Compound; System; Theory; Remark; Result
non-crystalline In-Zn oxide of metal composition In:Zn = 2:1; "In atom (bonded to 6 O; 3.21 Å from the defect) at interstitial H (charge -1; as H on metal; nearest metals In at 1.9 Å, In at 2.0 Å, Zn at 2.9 Å, In at 3.1 Å and In at 3.1 Å)"; r2SCAN; "such values missed their lab check, which had only other elements; a learned potential made the glass; usually not the lowest form at this charge"; "¹¹⁵In quadrupolar coupling constant C_Q -284 MHz; quadrupolar asymmetry 0.60"
non-crystalline In-Zn oxide of metal composition In:Zn = 5:1; "In atom (bonded to 6 O; 3.67 Å from the defect) at an O vacancy (charge 0; the missing O was bonded to 1 In and 2 Zn; nearest metals Zn at 1.6 Å, Zn at 1.6 Å, In at 1.8 Å, In at 3.1 Å and In at 3.6 Å)"; r2SCAN; "such values missed their lab check, which had only other elements; a learned potential made the glass"; "¹¹⁵In quadrupolar coupling constant C_Q -316 MHz; quadrupolar asymmetry 0.37"
amorphous In2O3; "In atom (bonded to 6 O; 2.25 Å from the defect) at an O vacancy holding one H (charge +1; as H on metal; the missing O was bonded to 4 In; nearest metals In at 1.9 Å, In at 2.2 Å, In at 2.2 Å, In at 2.7 Å and In at 3.4 Å)"; LAK on r2SCAN geometries; "such values missed their lab check, which had only other elements; a learned potential made the glass"; ¹¹⁵In quadrupolar coupling constant C_Q 198 MHz